DFT results

PdPbF6 (palladium lead fluoride) [R-3m], (11-20) surface plane, 11.0 Å thick layer
functional: DFT (PBEsol)
calculated band gap: 1.04 eV

Li3ClI2 [Imm2]
functional: HSE12s
calculated band gap: 5.17 eV

Ag2Al intermetallic [P-62m]
functional: HSE12s
calculated band gap: 0.00 eV

In8Te2Se3S3 [Cm], nanosheet, 2-layer
functional: MS1
calculated band gap: 1.22 eV

ZrMoO4 (zirconium molybdenum oxide) [I41/amd], (110) surface plane, 8.8 Å thick layer
functional: r2SCAN meta-GGA
calculated band gap: 1.26 eV

SrTeO4, (100) surface slab, ca. 8 Å thick
functional: HISS
calculated band gap: 3.79 eV

NbW2B6 (niobium tungsten boride) [R-3m]
functional: r2SCAN meta-GGA
calculated band gap: 0.00 eV

EuPdP (europium palladium phosphide) [P63/mmc], (11-20) surface plane, 4.1 Å thick layer
functional: DFT (PBEsol)
calculated band gap: 0.00 eV

Hf6Sn2Ge (hafnium tin germanide), (10-10) surface slab, ≈13-Å-thick layer, indices in the ordered crystal's lattice basis
functional: HSE06 hybrid DFT
calculated band gap: 0.00 eV

Ta6VFe intermetallic [I4/mmm], (100) surface plane, 11.2 Å thick layer
functional: DFT (PBEsol)
calculated band gap: 0.00 eV

Rb2NaRhCl6 (rubidium sodium rhodium chloride) [P-3m1], (10-10) surface plane, 12.0 Å thick layer
functional: HSE06 hybrid DFT
calculated band gap: 3.66 eV

MgSc2Fe intermetallic [P4/mmm], (110) surface plane, 6.6 Å thick layer
functional: r2SCAN+rVV10
calculated band gap: 0.00 eV

WSnS2Te2 [Cm], nanosheet, number of layers: 1
functional: HSE06 hybrid DFT
calculated band gap: 0.00 eV

La2Y4Sn3O2 (lanthanum yttrium tin oxide) [I4/mmm], (101) surface plane, 13.7 Å thick layer
functional: HSE06 hybrid DFT
calculated band gap: 0.00 eV

MgC2 [P42/mnm]
functional: DFT-LDA
calculated band gap: 2.49 eV

Ca2PdPtO6 (calcium palladium platinum oxide) [P312]
functional: PBEsol+DMFT
calculated band gap: 1.82 eV

TiRu6Al5 [Cmmm]
functional: r2SCAN+SOC
calculated band gap: 0.00 eV

La2Fe3 intermetallic [P-3m1], (10-10) surface plane, 10.5 Å thick layer
functional: HSE06 hybrid DFT
calculated band gap: 0.00 eV

ZrFeCo4 [F-43m]
functional: SOGGA11
calculated band gap: 0.00 eV

MgSc4Ag intermetallic, (101) surface slab, ca. 13 Å thick
functional: EV93
calculated band gap: 0.00 eV

CaZnP (calcium zinc phosphide) [C2/m]
functional: HSE06 hybrid DFT
calculated band gap: 1.14 eV

Co2Ge (cobalt germanide), (100) surface slab, t ≈ 7 Å, outermost Co atoms replaced with Ni
functional: HSE06 hybrid DFT
calculated band gap: 0.00 eV

U2N2Te [I4/mmm], (101) surface plane, 3.7 Å thick layer
functional: HSE06 hybrid DFT
remark: doubtful
calculated band gap: 1.23 eV

TaRh2 intermetallic [Cmmm], (010) surface plane, 6.0 Å thick layer
functional: DFT-LDA
calculated band gap: 0.00 eV